Computed values

r²SCAN+SOC predicts that Zr₄Ga₂BC (P2/m) (remark: doubtful: it includes the strain energy of another functional's geometry) has an energy of mixing from Zr2GaC and Zr2GaB in the R-3m structure of 0.545 meV/atom.